Calculated properties

formula  space group  system  functional  remark  ionization potential [eV]
Y4GeO8  Pnma  (010) surface, ending in half a plane of O over half a plane of Y, half a plane of Y, half a plane of O and O, from the bulk band edges  r²SCAN  -  5.0
Sr₄As₂Te  Fd-3m  (100) surface plane, outermost layer a half-occupied layer of Te, subsurface 2 Sr, from the bulk band edges  r2SCAN+rVV10  -  4.0
CdAlBiTe  R3m  (11-20) surface plane, outermost layer CdAlBiTe, subsurface CdAlBiTe, from the bulk band edges  HSE06  -  5.0
Ag₂SiS₃  Cc  (010) surface plane, outermost layer S, subsurface SiS, from the bulk band edges  HSE06  -  6.2
CsBrF  I4/mmm  (110) surface plane, outermost layer CsBrF, subsurface CsBrF, from the bulk band edges  HSE06  -  6.6
CaWON2  Pmc21  (010) surface, ending in O over Ca, from the bulk band edges  HSE06  -  5.6
Cs₂U₂O₇  C2/m  (20-1) surface plane, outermost layer O, subsurface O and U, from the bulk band edges  HSE06  -  5.7
GaCrTeO₆  P4₂nm  (101) surface plane, outermost layer O, subsurface Ga, from the bulk band edges  HSE06  -  7.9
Ba2MnUO6  Fm-3m  (210) surface, ending in O (out of MnUO4) over Ba2O (out of Ba2O2) and MnUO4, from the bulk band edges  r2SCAN+U  -  3.7
Sc2(SeO3)(SeO4)(TeO3)  P21/c  (100) surface, ending in half a plane of O over half a plane of O and Te, from the bulk band edges  HSE06  -  8.1
BaAuSbTe3  P21/m  (001) surface, ending in Te over Sb, Te and Ba, from the bulk band edges  r2SCAN+rVV10  -  4.8
SrCaSn2O6  Pmn21  (110) surface, ending in Sr (out of SrO) over O, O (out of SrO) and O, from the bulk band edges  r²SCAN  -  6.5
K₃AuO  Pm-3m  (210) surface plane, outermost layer KAu, subsurface K₂O, from the bulk band edges  r2SCAN+rVV10  -  2.7
La3BiSe6  Cmc21  (010) surface, ending in Bi over 3 Se and 3 La, from the bulk band edges  HSE06  -  6.1
stannite-type Cu₂MnSnSe₄  -  (103) surface plane, outermost layer Cu, subsurface Se and Sn, from the bulk band edges  HSE06  -  5.6
Pr3NbO4Cl6  P63/m  (11-20) surface, ending in Cl (out of OCl) over Cl, Cl, Cl (out of PrCl), Pr (out of PrCl), Pr, O (out of OCl) and OCl, from the bulk band edges  HSE06  4f levels left out  9.3
Na₂AuBi  Cmcm  (100) surface plane, outermost layer Na, subsurface AuBi, from the bulk band edges  r2SCAN+rVV10  -  2.4
BaGa₂O₃S  Imm2  (010) surface plane, outermost layer Ba₂S₂, subsurface 2 O, from the bulk band edges  r²SCAN  -  5.7
La₅Gd₃O₁₂  P1  (01-1) surface plane, outermost layer LaO₂, subsurface LaGdO₂ and O, from the bulk band edges  r²SCAN  -  4.5
K₃SmAs₂S₈  C2/c  (010) surface plane, outermost layer K₂S₂ (out of K₃S₂), subsurface 2 As, from the bulk band edges  r2SCAN+rVV10  4f levels left out  4.8
Gd₁₁Y₅O₂₄  C2  (110) surface plane, outermost layer GdO₂, subsurface Y₂O₂, GdO₂, GdO₃, 2 Gd and GdO₃, from the bulk band edges  HSE06  -  5.8
CoCr₂Se₄  C2/m  (110) surface plane, outermost layer Se, subsurface Cr, from the bulk band edges  HSE06  -  5.8
BaSn₂O₃  C2/c  (111) surface plane, outermost layer Sn, subsurface Ba, from the bulk band edges  HSE06  -  4.1
Cu₂ZnSiTe₃S  Cm  (11-1) surface plane, outermost layer a half-occupied layer of Zn, subsurface S, from the bulk band edges  r²SCAN  -  5.2